Calculated properties

Within DD-PBE0 on HSE06 geometries, a nearest-neighbor Cd_{Ga}–Zn_{Ga} pair in wurtzite GaN in P63mc, no. 186 (charge 0, spin 1, about C1 symmetry, nucleus: Ga with 4 N at 1.90 to 1.95 Å, 3.36 Å from the atom with the most spin) (remark: the isotropic part lacks core polarization) is found to have a gallium-69 contact hyperfine constant of -41.9 MHz and a ⁶⁹Ga anisotropic hyperfine parameter b (A∥ = a + 2b) of 0.87 MHz.